First-principles data

* orthorhombic Na<sub>4</sub>Au<sub>2</sub>BiP (Amm2): r2SCAN main component V<sub>zz</sub> of the EFG tensor at Bi -30.2 ×10²¹ V/m², Bi quadrupolar asymmetry parameter η<sub>Q</sub> 0.90, Bi quadrupolar coupling constant C<sub>Q</sub> (absolute value) 308 MHz, position of the highest-frequency peak in the bismuth NQR spectrum 47.7 MHz, main component V<sub>zz</sub> of the EFG tensor at P -3.62 ×10²¹ V/m², P quadrupolar asymmetry parameter η<sub>Q</sub> 0.37
* garnet-type Cd<sub>3</sub>Sc<sub>2</sub>Ge<sub>3</sub>O<sub>12</sub>: r2SCAN main component V<sub>zz</sub> of the EFG tensor at Ge -4.59 ×10²¹ V/m², Ge quadrupolar asymmetry parameter η<sub>Q</sub> 0.00, Ge quadrupolar coupling constant C<sub>Q</sub> (absolute value) 21.8 MHz, position of the highest-frequency peak in the germanium NQR spectrum 3.63 MHz, main component V<sub>zz</sub> of the EFG tensor at O 8.44 ×10²¹ V/m², O quadrupolar asymmetry parameter η<sub>Q</sub> 0.14
* monoclinic CrNiRu (P2<sub>1</sub>/m): r2SCAN main component V<sub>zz</sub> of the EFG tensor at Cr 0.76 ×10²¹ V/m², Cr quadrupolar asymmetry parameter η<sub>Q</sub> 0.02, Cr quadrupolar coupling constant C<sub>Q</sub> (absolute value) 2.74 MHz, position of the highest-frequency peak in the chromium NQR spectrum 1.37 MHz, main component V<sub>zz</sub> of the EFG tensor at Ni -1.64 ×10²¹ V/m², Ni quadrupolar asymmetry parameter η<sub>Q</sub> 0.18
* monoclinic PuVO<sub>5</sub> (C2/c): r2SCAN+U main component V<sub>zz</sub> of the EFG tensor at V -1.82 ×10²¹ V/m², V quadrupolar asymmetry parameter η<sub>Q</sub> 0.13, V quadrupolar coupling constant C<sub>Q</sub> (absolute value) 2.28 MHz, position of the highest-frequency peak in the vanadium NQR spectrum 0.488 MHz
* TmCuSi (P63/mmc): r2SCAN main component V<sub>zz</sub> of the EFG tensor at Cu 7.02 ×10²¹ V/m², Cu quadrupolar asymmetry parameter η<sub>Q</sub> 0.00, Cu quadrupolar coupling constant C<sub>Q</sub> (absolute value) 37.4 MHz, position of the highest-frequency peak in the copper NQR spectrum 18.7 MHz, main component V<sub>zz</sub> of the EFG tensor at Si 0.57 ×10²¹ V/m², Si quadrupolar asymmetry parameter η<sub>Q</sub> 0.00
* tetragonal MnPt<sub>9</sub>Ge<sub>2</sub> (P4/mmm): r2SCAN main component V<sub>zz</sub> of the EFG tensor at Mn 0.49 ×10²¹ V/m², Mn quadrupolar asymmetry parameter η<sub>Q</sub> 0.19, Mn quadrupolar coupling constant C<sub>Q</sub> (absolute value) 3.90 MHz, position of the highest-frequency peak in the manganese NQR spectrum 1.16 MHz, main component V<sub>zz</sub> of the EFG tensor at Ge 0.09 ×10²¹ V/m², Ge quadrupolar asymmetry parameter η<sub>Q</sub> 0.36
* tetragonal Ti<sub>2</sub>RuPdSb<sub>2</sub> (I-42d): r2SCAN main component V<sub>zz</sub> of the EFG tensor at Ti -2.31 ×10²¹ V/m², Ti quadrupolar asymmetry parameter η<sub>Q</sub> 0.88, Ti quadrupolar coupling constant C<sub>Q</sub> (absolute value) 13.8 MHz, position of the highest-frequency peak in the titanium NQR spectrum 2.71 MHz, main component V<sub>zz</sub> of the EFG tensor at Ru 0.73 ×10²¹ V/m², Ru quadrupolar asymmetry parameter η<sub>Q</sub> 0.00
* rhombohedral ScHf<sub>2</sub>Zr<sub>4</sub> (R-3m): r2SCAN main component V<sub>zz</sub> of the EFG tensor at Sc -0.54 ×10²¹ V/m², Sc quadrupolar asymmetry parameter η<sub>Q</sub> 0.00, Sc quadrupolar coupling constant C<sub>Q</sub> (absolute value) 2.87 MHz, position of the highest-frequency peak in the scandium NQR spectrum 0.615 MHz, main component V<sub>zz</sub> of the EFG tensor at Hf 12.5 ×10²¹ V/m², Hf quadrupolar asymmetry parameter η<sub>Q</sub> 0.00